Computed values

crystal & symmetry & case & functional & remark & surface energy [J/m2] \\
\hline
BiIn$_2$IrO$_8$ & Cmmm & (010) facet, 10.4 Å slab & r2SCAN & not the ground state & 0.64 \\
Ru$_6$Ta$_5$Zr & P2/m & (001) facet, 13.6 Å slab & r2SCAN+SOC & doubtful: it includes the strain energy of another functional's geometry & 2.33 \\
AlCu$_2$Ba & P6$_3$/mmc & (10$\bar{1}$0) facet, 3.7 Å slab & optPBE-vdW & doubtful: it includes the strain energy of another functional's geometry & 1.03 \\
Zn$_4$RhIrSi$_2$ & P$\bar{6}$m2 & (11$\bar{2}$0) facet, 8.1 Å slab & r2SCAN & doubtful: the cells may differ in a second way, such as a distortion that only some of them made, so their differences needn't come from the stated change & 1.52 \\
CaF2-type uranium dinitride & - & (111) facet, 15.1 Å slab & LDA+SOC & - & 1.40 \\
cesium hexabromotungstate(IV) & Fm$\bar{3}$m & (111) facet, 12.2 Å slab & HSE03 & doubtful: it includes the strain energy of another functional's geometry & 0.04 \\
CrMo$_2$W & P4mm & (110) facet, 6.5 Å slab & PET-OMat-S (machine-learned potential) & - & 2.93 \\
SnNiPd & P2$_1$/m & (001) facet, 12.4 Å slab & SG4 & doubtful: it includes the strain energy of another functional's geometry & 1.00 \\
RuPtP & F-43m & (110) surface, 7.8 Å film & r2SCAN+SOC & - & 1.81 \\
CaAs2 & Pnma & (001) surface, 10.4 Å film & PBEsol & - & 0.75 \\
Pb2Cd2SnSe5 & R-3m & (11-20) surface, 4.2 Å film & HSE06 & doubtful: it includes the strain energy of another functional's geometry & 0.12 \\
Pb4SnSSe4 & I4/m & (100) surface, 9.5 Å film & LAK & doubtful: it includes the strain energy of another functional's geometry & 0.25 \\